{"compound": "4H-SiC", "system": "substitutional Zn on the Si site, 4H polytype, charge 0, spin 1, on the hexagonal site of Si, about Cs symmetry, nucleus: C with 4 Si at 1.89 to 1.90 Å, 5.43 Å from the atom with the most spin, mean of 2 alike", "method": "DD-PBE0 on HSE06 geometries", "isotropic ¹³C hyperfine coupling constant [MHz]": 4.30, "axial component b of the carbon-13 hyperfine tensor (A∥ = a + 2b) [MHz]": 4.24, "N↑ − N↓ in the atom's Voronoi cell [electrons]": 0.074}